DFT results

crystal; symmetry; system; functional; remark; result
wurtzite AlN; P63mc; O on N's site next to Ti on Al's site, charge +1, spin 1/2, about Cs symmetry, nucleus: Ti with 3 N at 1.94 to 2.07 Å and 1 O at 2.10 Å, part of the defect and with the most spin; r²SCAN on HSE06 geometries; not checked against measurements; quadrupole coupling eQVzz/h of ⁴⁷Ti -26.9 MHz
rutile TiO2; -; technetium replacing titanium, charge -2, spin 3/2, about Cs symmetry, nucleus: Ti with 6 O at 1.87 to 2.02 Å, 3.56 Å from the atom with the most spin; hybrid DFT (HSE06); "not checked against measurements; this charge is never the stable one"; "quadrupole coupling eQVzz/h of ⁴⁷Ti 23.8 MHz; field-gradient asymmetry η 0.23"